Within DFT-LDA, WReTe4 (P-6m2) (remark: doubtful: it includes the strain energy of another functional's geometry) is found to have an E_form of 0.07 eV per atom.

MgZnO2 (P3m1) (-2% biaxial strain in the (10-10) plane) was studied in DFT (PBEsol), where its directionally averaged hole effective mass (harmonic mean) equals 1.183 m_0, its E(ε) − E(0) equals 8.385 meV atom⁻¹ and its average in-plane stress (tensile positive) equals -7.282 GPa.

SbAgSn2Al2 (P-6m2) (at 3 GPa) was studied in DFT (PBE), where its relative change in volume ΔV/V0 equals -4.692 %.

Within DFT (PBE), Rb2TaNbO6 (Pm) (remark: doubtful: it includes the strain energy of another functional's geometry) is found to have an E_form of -2.49 eV per atom.